## HfCl<sub>4</sub> adsorbed on the clean La<sub>2</sub>O<sub>3</sub>(0001) surface of the hexagonal phase, associative (non-dissociative) adsorption at 0.83 nm⁻²
r2SCAN+rVV10 results
min. d(Cl–La), adsorbate Cl to surface La: 3.18 Å
min. d(Hf–O), adsorbate Hf to surface O: 1.89 Å
largest change in Hf-Cl bond length on adsorption: 0.237 Å